Computed values

| formula | symmetry | theory | result |
|---|---|---|---|
| orthorhombic Sc24GeTe11S24 | #47 | r2SCAN with spin-orbit coupling | VBM spin splitting (r2SCAN) 0.000 meV; linear spin-splitting coefficient at the valence band maximum (r2SCAN) 0.00 eV Å; Rashba contribution to the spin texture at the valence band edge (r2SCAN) 0.00 %; r²SCAN spin-splitting energy ΔE at the CBM 0.000 meV; linear spin-splitting coefficient at the conduction band minimum (r2SCAN) 0.00 eV Å |
| monoclinic Cs7SbTe2 | #11 | r2SCAN with spin-orbit coupling | VBM spin splitting (r2SCAN) 0.000 meV; linear spin-splitting coefficient at the valence band maximum (r2SCAN) 0.00 eV Å; Rashba contribution to the spin texture at the valence band edge (r2SCAN) 0.00 %; r²SCAN spin-splitting energy ΔE at the CBM 0.000 meV; linear spin-splitting coefficient at the conduction band minimum (r2SCAN) 0.00 eV Å |
| AgAu6Sc7O14 | R-3 | r2SCAN with spin-orbit coupling | VBM spin splitting (r2SCAN) 0.000 meV; linear spin-splitting coefficient at the valence band maximum (r2SCAN) 0.00 eV Å; Rashba contribution to the spin texture at the valence band edge (r2SCAN) 0.00 %; r²SCAN spin-splitting energy ΔE at the CBM 0.000 meV; linear spin-splitting coefficient at the conduction band minimum (r2SCAN) 0.00 eV Å |
| trigonal CdAg12Ca5Te12 | #162 | r2SCAN with spin-orbit coupling | VBM spin splitting (r2SCAN) 0.000 meV; linear spin-splitting coefficient at the valence band maximum (r2SCAN) 0.00 eV Å; Rashba contribution to the spin texture at the valence band edge (r2SCAN) 0.00 %; r²SCAN spin-splitting energy ΔE at the CBM 0.000 meV; linear spin-splitting coefficient at the conduction band minimum (r2SCAN) 0.00 eV Å |
| tetragonal Cd10P2O4S9F4 | #82 | r2SCAN with spin-orbit coupling | VBM spin splitting (r2SCAN) 0.000 meV; linear spin-splitting coefficient at the valence band maximum (r2SCAN) 0.07 eV Å; Rashba contribution to the spin texture at the valence band edge (r2SCAN) 0.00 %; r²SCAN spin-splitting energy ΔE at the CBM 0.000 meV; linear spin-splitting coefficient at the conduction band minimum (r2SCAN) 0.02 eV Å |
| Mg11RuW12O48 | P2 | r2SCAN with spin-orbit coupling | VBM spin splitting (r2SCAN) 0.000 meV; linear spin-splitting coefficient at the valence band maximum (r2SCAN) 0.05 eV Å; Rashba contribution to the spin texture at the valence band edge (r2SCAN) 15 %; fraction of the valence-band-edge spin texture along a single axis (r2SCAN) 54 %; overall single-axis fraction of the VBM spin texture (r2SCAN) 54 % |
| rhombohedral BiPb2TlCs4F12 | #148 | r2SCAN with spin-orbit coupling | VBM spin splitting (r2SCAN) 0.000 meV; linear spin-splitting coefficient at the valence band maximum (r2SCAN) 0.00 eV Å; Rashba contribution to the spin texture at the valence band edge (r2SCAN) 0.00 %; r²SCAN spin-splitting energy ΔE at the CBM 0.000 meV; linear spin-splitting coefficient at the conduction band minimum (r2SCAN) 0.00 eV Å |
| triclinic NbTaCs8As2S6 | #1 | r2SCAN with spin-orbit coupling | VBM spin splitting (r2SCAN) 71 meV; r²SCAN spin-splitting energy ΔE at the CBM 0.000 meV; linear spin-splitting coefficient at the conduction band minimum (r2SCAN) 0.05 eV Å; relative weight of the Rashba component in the r2SCAN conduction-band-edge spin texture 45 %; uniaxial spin fraction at the CB edge (r2SCAN) 82 % |
| InGa3Sb3As | Pmn21 | r2SCAN with spin-orbit coupling | VBM spin splitting (r2SCAN) 0.000 meV; linear spin-splitting coefficient at the valence band maximum (r2SCAN) 0.09 eV Å; Rashba contribution to the spin texture at the valence band edge (r2SCAN) 98 %; fraction of the valence-band-edge spin texture along a single axis (r2SCAN) 63 %; overall single-axis fraction of the VBM spin texture (r2SCAN) 51 % |